DFT results

Formula; Space group; System; Method; Remark; Result
α-quartz silicon(IV) oxide; P3_221; rhenium replacing silicon, +1 charge state, S = 1, near-C2 symmetry; DD-PBE0 on HSE06 geometries; -; "summed spin population Σρ(O) 0.57 electrons; summed spin population Σρ(Re) 1.40 electrons; summed spin population Σρ(Si) 0.03 electrons"
monoclinic zirconium(IV) oxide; -; scandium–tantalum complex (Sc(Zr)–Ta(Zr)), charge state -1, total spin 1/2, approximate point group C1; DD-PBE0 on HSE06 geometries; -; "summed spin population Σρ(O) 0.24 electrons; summed spin population Σρ(Sc) 0.00 electrons; summed spin population Σρ(Ta) 0.64 electrons; summed spin population Σρ(Zr) 0.12 electrons"
anatase (titanium(IV) oxide); -; zinc replacing titanium, -1 charge state, S = 1/2, near-C2v symmetry; PBEsol on HSE06 geometries; this charge is never the stable one; "summed spin population Σρ(O) 1.05 electrons; summed spin population Σρ(Ti) -0.06 electrons; summed spin population Σρ(Zn) 0.00 electrons"